When the solution-phase reaction H2O + SiCl(OH)2(OSiH3) → HCl + Si(OH)3(OSiH3) (solvent: water) (non-ionized species at 1 mol·L⁻¹ in pure water, solvent not modeled explicitly) is calculated with r2SCAN-D4/SMD//B3LYP-D4 (remark: checked against only a few measurements), the ΔG at 25 °C is -11.6 kJ mol⁻¹.
We ran r2SCAN+rVV10 on rock-salt AlN co-doped with 12.5 at.% Zn and 12.5 at.% Hf (cation basis) (stress-free, Al36Zn6Hf6N48 SQS supercell, one configuration) and found that its effective coordination number of Al is 5.8, its average first-shell bond length of Al is 2.045 Å, its effective coordination number of Hf is 5.9, its average first-shell bond length of Hf is 2.141 Å, its effective coordination number of Zn is 5.8 and its average first-shell bond length of Zn is 2.151 Å.
When HF-facilitated water attack on cluster-modeled SiO2 (Si(OH)2F-OSiH3) with Si-O bond rupture in an aqueous medium (microsolvated by 3 extra waters, 1 mol/L etchant, associative route) is calculated with ωB97M-V/C-PCM//B3LYP-D4 (remark: this method missed its lab check), the relative Gibbs energy of the pre-reactive complex (25 °C, separated reactants as zero) is 23.1 kJ mol⁻¹, the ΔG‡(TS1) vs. separated reactants (Si–O formation + H transfer, 25 °C) is 79.2 kJ mol⁻¹, the ΔG(INT1, adduct) at 25 °C relative to separated reactants is 70.6 kJ mol⁻¹, the Gibbs free energy of the second intermediate (adduct) relative to the separated reactants at 25 °C is 62.4 kJ mol⁻¹, the free energy of the third transition state (Si-O bond breaking) with respect to the isolated reactants at 25 °C is 61.9 kJ mol⁻¹ and the Gibbs free energy of the product complex relative to the separated reactants at 25 °C is 39.1 kJ mol⁻¹.
When the recoil ejection of Cl from the surface of Cl-modified Cu(100) (1.0 Cl nm⁻² added to the bare surface) (Cl recoil perpendicular to and away from the surface, outermost site, 4 Cl–Cu surface bonds, cell area 1.01 nm², 0 K) is calculated with r2SCAN molecular dynamics (remark: this method missed its lab check on differences between elements' cohesive energies; the fragment may still share charge with the slab where its flight was stopped; from the kinematics of one elastic head-on hit from behind, so not a sputtering threshold), the incident He ion energy Ei at which T_max reaches the recoil threshold is 10.1 eV, the incident Ne ion energy Ei at which T_max reaches the recoil threshold is 3.97 eV, the incident Ar ion energy Ei at which T_max reaches the recoil threshold is 3.69 eV, the incident Kr ion energy Ei at which T_max reaches the recoil threshold is 4.40 eV, the incident Xe ion energy Ei at which T_max reaches the recoil threshold is 5.49 eV and the threshold electron energy for knock-on ejection is 56.3 keV.
We ran r²SCAN on a Zn atom (bonded to 4 O; 3.34 Å from the defect) at interstitial H (charge -1; as a hydroxyl; nearest metals Ga at 2.3 Å, In at 2.5 Å, Ga at 2.6 Å, In at 2.8 Å and Ga at 2.9 Å) in In-Ga-Zn oxide (amorphous, 1:2:1 metal atomic ratio) (remark: not checked against measurements; a learned potential made the glass; it may ionize in a larger cell; metals trap two of the electrons, and in HSE06 such forms are almost never as stable as charge +1; includes a lasting rearrangement of the glass; without the cell's charged background, about 0.2 eV higher per unit of positive charge; with the core hole its sign may differ) and found that its Zn 1s binding energy shift in the initial-state approximation, relative to the Zn mean in the pristine film is 0.11 eV and its initial-state Zn 1s core-level binding energy shift relative to the same atom in the defect-free structure is -0.31 eV.
When gaseous Zn(CF3)2 (name: bis(trifluoromethyl)zinc) is calculated with binary-encounter-Bethe (BEB) theory on Hartree-Fock orbitals with an ωB97M-V threshold (remark: not checked against measurements), the total electron impact ionisation cross-section at 100 eV is 10.6 Å², the total electron impact ionisation cross-section at 200 eV is 10.2 Å², the total electron impact ionisation cross-section at 500 eV is 7.09 Å² and the total electron impact ionisation cross-section at 1000 eV is 4.64 Å².
We ran r2SCAN ΔSCF on r2SCAN+rVV10 geometries on an N atom (in C2H11AlHfN3; bonded to H, Al and Hf; donating an H bond to N) of the adsorbed product of the step Hf-N-H* + AlMe3 → Hf-N-AlMe2* + CH4 (earlier: HfCl4 binds at N-H and loses Cl as HCl, then NH3 replaces the grafted group's Cl with NH2, releasing HCl (three times)) on β-Si3N4(0001) surface with 6.0 NH2 and 6.0 NH groups per nm² (θ = 0.67 nm⁻²) (remark: its lab check passed, but had no case like this; the product may have lower forms) and found that its BE(N 1s) relative to E_vac of the surface prior to adsorption (single-line experimental calibration) is 399.36 eV, its N 1s binding energy shift relative to the substrate peak is -1.06 eV, its initial-state component of the N 1s binding energy shift with respect to the substrate line is -1.04 eV and its N 1s final-state shift vs. the substrate line is -0.02 eV.
When one Ne atom in low-density a-SiO2 (energetically preferred site in one glass model, centered 3.05 Å from the nearest atom of the unperturbed network, closest approach Ne–O at 3.06 Å, guest at rest) is calculated with r2SCAN+rVV10 (remark: the glass is a bond-switching model), the neon partial charge from Bader analysis is -0.01 e, the maximum displacement magnitude among the glass matrix atoms is 0.01 Å and the glass strain energy is 0.00 eV.
We ran r2SCAN-D4/SMD//B3LYP-D4 on the aqueous-phase H2O2 oxidation of the SiH2(OH)-Si(OH)3 cluster model of Si at its Si-Si bond (3 additional explicit water molecules, 1 M etchant, stepwise oxidation) (remark: this method missed its lab check) and found that its free energy of activation ΔG_act (25 °C, max. rise from reactants or any prior minimum) is 60.5 kJ mol⁻¹ and its decadic logarithm of the Eyring–Polanyi rate per bond in s⁻¹ at 25 °C with etchant at 1 mol dm⁻³ is 2.2.
When Re substituting for Mo at the Σ9 (114)[1-10] symmetric tilt grain boundary in bcc Mo (one Re atom per 0.21 nm² of boundary, pulled along its normal at 0 K with the lateral lattice held, 36-site bicrystal 4.5 Å across at its narrowest with boundaries 14 Å apart, strain counted from the clean bicrystal's length, tension positive) is calculated with r²SCAN, the axial stress at an applied strain of 0% is 1.2 GPa, the axial stress at an applied strain of 3% is 11.4 GPa, the axial stress at an applied strain of 6% is 19.8 GPa, the axial stress at an applied strain of 9% is 26.2 GPa, the axial stress at an applied strain of 12% is 30.6 GPa and the axial stress at an applied strain of 13.5% is 31.9 GPa.
When the SiHCl⁻ + Cl dissociation channel of electron attachment to an isolated SiHCl2 molecule is calculated with B2GP-PLYP-D3(BJ)//ωB97X-D3(BJ) (remark: not checked against measurements), the thermodynamic energy threshold E_thr at 0 K is 2.25 eV.
We ran r²SCAN on a W atom (bonded to 2 O at 2.13 to 2.17 Å, 1 Cl at 2.44 Å and 7 W at 2.62 to 3.27 Å; bonded to the added Cl; in the electrode's outer plane that the polarization points towards) at Cl on O's site (1.5 Å into the orthorhombic Hf0.5Zr0.5O2 from the electrode's outer plane that the polarization points towards) in a stack of orthorhombic Hf0.5Zr0.5O2 sandwiched between W(001) electrodes with 6.0 additional O atoms/nm² (remark: one small model of the interface; the stack has a lower, rebuilt form; includes a wider rearrangement of the stack) and found that its ground-state net Bader charge on the tungsten atom is 0.75 e.
When a substitutional N impurity at the O site (NO) in indium gallium zinc oxide (InGaZnO4) [P2/m, No. 10] (ordered cations, at the O site with nearest neighbours 2 Ga + 2 Zn (d_avg = 1.99 Å), spin moment 2 μB in the +3 charge state and 1 μB in the +2 charge state) is calculated with HISS (remark: one charge is never the lowest (negative U); the spin is unsure; an unsure charge correction; such barriers missed their lab check, and real ones can be far lower), the classical e⁻ capture barrier (CCD curve crossing, q_initial = +3) is 0.07 eV, the Marcus-theory energy barrier to electron capture, initial charge +3 is 0.10 eV, the classical barrier for hole capture at charge state +2 (configuration-coordinate diagram) is 0.00 eV and the Marcus-theory energy barrier to hole capture, initial charge +2 is 0.00 eV.
We ran PBE0-D3(BJ)//ωB97X-D3(BJ) on the gas-phase dissociation RhFCl → RhF + Cl (remark: not checked against measurements) and found that its bond dissociation energy at 0 K is 3.62 eV.
We ran r²SCAN on Sn_Al at the (211) twin boundary in θ-CuAl2 (replacing Al at the most compressed boundary site, coverage of one solute atom per 0.74 nm²) (remark: not checked against measurements) and found that its segregation energy from substitutional solution in the CuAl2 bulk (negative when the solute is bound) is 0.15 eV.
When an ordered alloy with B substituting for 1 of 8 Al atoms in aluminium nitride (AlN) [P6_3mc, No. 186] (WZ structure, P3m1 Al7BN8 cell, charge state q = 0, tension ∥ [0001], other σij = 0) is calculated with r²SCAN, the transverse strain ε⊥ orthogonal to [2-1-10] and the load under an applied tensile strain of 1% is -0.2 %, the transverse strain ε⊥ orthogonal to [2-1-10] and the load under an applied tensile strain of 2.5% is -0.4 %, the transverse strain ε⊥ orthogonal to [2-1-10] and the load under an applied tensile strain of 5% is -0.8 %, the transverse strain ε⊥ orthogonal to [2-1-10] and the load under an applied tensile strain of 6.2% is -1.0 %, the transverse strain ε⊥ orthogonal to [2-1-10] and the load under an applied tensile strain of 7.5% is -1.1 % and the transverse strain ε⊥ orthogonal to [2-1-10] and the load under an applied tensile strain of 8.1% is -1.2 %.
When an O atom (bonded to 3 In and 1 Ga at 1.87 to 2.49 Å) in In-Ga-Zn oxide (amorphous, 10:1:1 metal atomic ratio) (non-defective cell, melt-quench realization 4) is calculated with HSE06 on r2SCAN geometries (remark: such values missed their lab check; a learned potential made the glass), the C_Q(¹⁷O) is 3.11 MHz.
We ran optB88-vdW//rev-vdW-DF2 on the reaction SiH3SiH2SiH2* → SiH3SiH2* + SiH2* on Si-terminated PtSi(011) (axes b < a < c) (remark: the same calculation in rev-vdW-DF2 missed its lab check) and found that its reaction barrier measured from the adsorbed reactant is 0.70 eV.
We ran scalar-relativistic CCSD(T) on the cadmium–tantalum neutral-atom pair in isolation (state: lowest found, energy reference: free atoms) (remark: not checked against measurements; lacks spin-orbit coupling, which matters here) and found that its potential energy of interaction with the atoms 1.1 Å apart is 164.1 eV, its potential energy of interaction with the atoms 1.2 Å apart is 106.7 eV, its potential energy of interaction with the atoms 1.3 Å apart is 70.41 eV, its potential energy of interaction with the atoms 1.4 Å apart is 47.00 eV, its potential energy of interaction with the atoms 1.5 Å apart is 31.71 eV and its potential energy of interaction with the atoms 1.6 Å apart is 21.60 eV.
We ran LDA on vacancy-compensated Mg-doped Pca2₁ HfO2, Mg on 3.12% of cation sites and vacancies on 1.56% of O sites (epitaxially strained to the (111) plane of the polar phase at -2% biaxial strain, in its own lowest-energy orientation, single Hf31MgO63 SQS) (remark: not checked against measurements) and found that its computed electronic band gap (counting any defect levels) is 3.74 eV.
When Ru at the Σ5 (210)[001] symmetric tilt grain boundary in fcc Rh (one solute atom per 0.81 nm²) is calculated with r²SCAN (remark: not checked against measurements; the host has moments that may be an artifact), the surface binding energy of the solute relative to a substitutional site in bulk Rh, negative for binding, for the site inherited from the cleaved boundary is 0.21 eV.
When a substitutional F impurity at the As site (FAs) in zinc-blende gallium(III) arsenide (1×10²⁰ cm⁻³ defects in the +2 charge state, F displaced from the lattice site on relaxation, without phonon–carrier scattering) is calculated with HSE06 (partly with r2SCAN force constants) + T-matrix and Boltzmann transport (remark: the same calculation in r2SCAN missed its lab check on dopants that give free carriers; the defect's scattering is probably a little low), the average inverse relaxation time for phonon-defect scattering at 0.5 THz is 0.17 ns⁻¹, the average inverse relaxation time for phonon-defect scattering at 1 THz is 3.5 ns⁻¹, the average inverse relaxation time for phonon-defect scattering at 1.5 THz is 29 ns⁻¹, the average inverse relaxation time for phonon-defect scattering at 2 THz is 85 ns⁻¹, the average inverse relaxation time for phonon-defect scattering at 3 THz is 86 ns⁻¹ and the average inverse relaxation time for phonon-defect scattering at 4 THz is 100 ns⁻¹.
When the gas-phase dissociation La(CF3)2⁻ (rearranged) → La(CF3) + CF3⁻ is calculated with ωB97M-V//ωB97X-D3(BJ) (remark: not checked against measurements; spin-contaminated), the ΔE_diss(0 K) is 4.53 eV.
When the gas-phase reaction cyclo[C(CHCH2)CHCHCHCHCH] → cyclo[C(CHCH)CHCHCHCHCH] + H is calculated with a collision-limit estimate on CCSD(T)//PBE0-D3(BJ) with Lindemann falloff (remark: not checked against measurements), the log10 of the upper limit to the rate constant in s⁻¹ at 300 °C in 100 Pa of N2 is -25.3.